Simulation summary

| crystal | symmetry | theory | shortest contact between layers [Å] |
|---|---|---|---|
| Sc2IBr3 | C2/m | r2SCAN+rVV10 | 3.71 |
| Co2PdTa4Se12 | C2/m | r2SCAN+rVV10 | 3.49 |
| V2TaSe6 | No. 12 | r2SCAN+rVV10 | 3.71 |
| C4H8AgNO2S | P212121 | r2SCAN+rVV10 | 2.12 |